HISS predicts that oxygen vacancy with incorporated hydrogen near the interface of amorphous SiO2 on amorphous InGaZnO4, model 2 (3.2 Å into the amorphous InGaZnO4 from interface 1) (remark: one site in one model; a nearby site is lower; a lower state of another sort isn't counted; a lower structure may be missing; the passivant doesn't stay bonded at the defect; includes a wider rearrangement of the stack; an unsure charge correction; not checked against measurements) has a binding energy (positive if bound) relative to a free H atom (Fermi level at the VBM of amorphous InGaZnO4) of 7.53 eV and a binding energy (positive if bound) relative to a free H atom (Fermi level at mid-gap of amorphous InGaZnO4) of 5.75 eV.

HSE06 predicts that missing O atom with H added, near the boundary of amorphous HfO2 on amorphous InGa3Zn2O8 (2.0 Å into the amorphous HfO2 from interface 1) (remark: one site in one model; not checked against measurements) has a binding energy (positive if bound) relative to a free H atom (charge +1 before and after) of 3.45 eV.

HSE06 predicts that an amorphous Al2O3/bixbyite In2O3(001) heterostructure containing a near-interface Al_In center with extra H (3.7 Å into the bixbyite In2O3 from interface 1) (remark: one site in one model; not checked against measurements) has a binding energy (positive if bound) relative to a free H atom (Fermi level at the VBM of bixbyite In2O3) of 5.21 eV, a binding energy (positive if bound) relative to a free H atom (Fermi level at mid-gap of bixbyite In2O3) of 3.91 eV and a binding energy (positive if bound) relative to a free H atom (Fermi level at the CBM of bixbyite In2O3) of 2.61 eV.

r²SCAN gives W substituting for Ga, with H added, near the a-Al2O3/a-InGaZnO4 interface (0.5 Å into the amorphous InGaZnO4 from interface 1) (remark: one site in one model; includes a wider rearrangement of the stack; the passivant doesn't stay bonded at the defect; not checked against measurements) a binding energy (positive if bound) relative to a free H atom (charge +3 before and after) of 0.80 eV, a binding energy (positive if bound) relative to a free H atom (Fermi level at the VBM of amorphous InGaZnO4) of 3.81 eV, a binding energy (positive if bound) relative to a free H atom (Fermi level at mid-gap of amorphous InGaZnO4) of 3.06 eV and a binding energy (positive if bound) relative to a free H atom (Fermi level at the CBM of amorphous InGaZnO4) of 2.30 eV.

HISS predicts that Al on Ga's site with added H near the interface of amorphous Al2O3 on amorphous InGa3Zn2O8 (0.3 Å into the amorphous InGa3Zn2O8 from interface 1) (remark: one site in one model; not checked against measurements) has a binding energy (positive if bound) relative to a free H atom (Fermi level at the VBM of amorphous InGa3Zn2O8) of 6.22 eV, a binding energy (positive if bound) relative to a free H atom (Fermi level at mid-gap of amorphous InGa3Zn2O8) of 4.31 eV and a binding energy (positive if bound) relative to a free H atom (Fermi level at the CBM of amorphous InGa3Zn2O8) of 2.41 eV.

HISS predicts that an extra H atom at the dangling bond of a C atom bound to three Si atoms in the vicinity of the SiO2/4H-SiC(11-20) interface (0.9 Å into the 4H-SiC from interface 2) (remark: one site in one model; a lower structure may be missing; the same calculation in HSE06 missed its lab check) has a binding energy (positive if bound) relative to a free H atom (charge 0 before and after) of 4.33 eV, a binding energy (positive if bound) relative to a free H atom (Fermi level at the VBM of 4H-SiC) of 4.33 eV, a binding energy (positive if bound) relative to a free H atom (Fermi level at mid-gap of 4H-SiC) of 4.33 eV and a binding energy (positive if bound) relative to a free H atom (Fermi level at the CBM of 4H-SiC) of 3.06 eV.

r²SCAN gives Sn substituting for In, with H added, near the a-HfO2/a-In2O3 interface (3.0 Å into the amorphous In2O3 from interface 1) (remark: one site in one model; includes a wider rearrangement of the stack; not checked against measurements) a binding energy (positive if bound) relative to a free H atom (charge +3 before and after) of 3.74 eV, a binding energy (positive if bound) relative to a free H atom (charge +2 before and after) of 5.02 eV and a binding energy (positive if bound) relative to a free H atom (Fermi level at the VBM of amorphous In2O3) of 4.80 eV.

HSE06 gives Al substituting for In, with H added, near the a-Al2O3/a-In3GaZn2O8 interface (0.1 Å into the amorphous Al2O3 from interface 1) (remark: one site in one model; includes a wider rearrangement of the stack; not checked against measurements) a binding energy (positive if bound) relative to a free H atom (charge +1 before and after) of 4.74 eV, a binding energy (positive if bound) relative to a free H atom (Fermi level at mid-gap of amorphous In3GaZn2O8) of 4.39 eV and a binding energy (positive if bound) relative to a free H atom (Fermi level at the CBM of amorphous In3GaZn2O8) of 3.26 eV.